CeB (Cmcm), spin-restricted
functional: r²SCAN
formation energy: -0.3 eV per atom

GaCo$_{2}$Fe$_{2}$Te (P$\bar{6}$)
functional: r²SCAN
formation energy: 0.0 eV per atom

AlZn$_{8}$Mg$_{3}$Te$_{12}$ (P1)
functional: HSEsol
formation energy: -0.6 eV per atom

GeBi$_{4}$Br$_{2}$ (R$\bar{3}$m)
functional: r²SCAN+D4
formation energy: -0.1 eV per atom

pyrochlore Ti$_{2}$La$_{2}$O$_{7}$ (Fd$\bar{3}$m)
functional: r²SCAN+U
formation energy: -3.6 eV per atom

bismuthinite (Bi$_{2}$S$_{3}$) (Pnma)
functional: vdW-DF-cx
formation energy: -0.4 eV per atom
experiment: formation enthalpy -143.1 kJ/mol (orthorhombic, 298 K)

HfSrSiO$_{5}$ (C2/c)
functional: r²SCAN
formation energy: -3.5 eV per atom

Cu2BeSiTeSe3 (Pc)
functional: HSE06
formation energy: -0.5 eV per atom

Cu$_{3}$La (Pmma)
functional: r²SCAN+rVV10
formation energy: -0.1 eV per atom

Ga$_{15}$BiLa$_{8}$O$_{36}$ (Cm)
functional: r²SCANh
formation energy: -2.6 eV per atom

Ti$_{5}$SiSb$_{3}$ (Cmcm)
functional: r²SCAN
formation energy: -0.5 eV per atom

forsterite (Mg$_{2}$SiO$_{4}$)
functional: r²SCAN+rVV10
formation energy: -3.1 eV per atom
experiment: formation enthalpy -512.6 kcal/mol (298 K)

Na$_{23}$Sb$_{7}$S$_{32}$ (C2)
functional: r²SCAN
formation energy: -0.9 eV per atom

Ca3Mg2RuO3 (P4/nmm)
functional: r²SCAN+rVV10
formation energy: -2.0 eV per atom

Os$_{2}$MgCa$_{3}$NaSi$_{2}$ (P4/nmm)
functional: r²SCAN+rVV10
formation energy: -0.3 eV per atom

AlCu$_{6}$GdSb$_{6}$F$_{42}$ (P$\bar{1}$)
functional: r²SCAN
formation energy: -2.4 eV per atom

CdGe$_{3}$Se$_{4}$ (R3m)
functional: r²SCAN+rVV10
formation energy: -0.3 eV per atom

WV$_{3}$C$_{4}$ (Pm$\bar{3}$m)
functional: r²SCAN
formation energy: -0.4 eV per atom

fcc Ca
functional: r²SCAN
formation energy: 0.0 eV per atom

SrZrSb (P4/nmm)
functional: r²SCAN
formation energy: -0.9 eV per atom

Al$_{3}$Ir$_{4}$CsGe (P4/nmm)
functional: r²SCAN
formation energy: -0.8 eV per atom

Tm2GaSiSe4 (P-3m1, trigonal)
functional: r²SCAN
formation energy: -1.5 eV per atom

MnBi$_{26}$LaSe$_{18}$S$_{3}$ (R3)
functional: r²SCAN+rVV10
formation energy: -0.4 eV per atom

Ga$_{4}$InN$_{5}$ (I$\bar{4}$)
functional: r²SCAN
formation energy: -0.5 eV per atom

PtMo17S36 (Amm2)
functional: HSE06+D3
formation energy: -0.9 eV per atom

AlScO$_{3}$ perovskite
functional: r²SCAN0
formation energy: -3.7 eV per atom

Y$_{4}$N$_{3}$ (R$\bar{3}$m)
functional: r²SCAN+rVV10
formation energy: -1.7 eV per atom

Al$_{2}$YLuO$_{6}$ (Pmn2$_{1}$)
functional: r²SCAN
formation energy: -3.6 eV per atom

TlDySe2 (R-3m)
functional: HSE06+D3
formation energy: -1.6 eV per atom

La3SnN (R-3m)
functional: PBEsol
formation energy: -1.0 eV per atom

NiBi4 (P4/nbm)
functional: r²SCAN+rVV10
formation energy: 0.1 eV per atom

Ba4Ge3O10 (C2/c)
functional: PBEsol
formation energy: -2.4 eV per atom